[PET-OMat-S (machine-learned potential)] Al1 As3 Ga5 P3 (Pmm2, orthorhombic), +1% uniaxial strain along [001]: volume per atom = 22 Å³/atom
[rigid-ion Morse (force field)] TiSi3O8 (C2/m), +2.25% biaxial strain in the (010) plane: volume per atom = 9 Å³/atom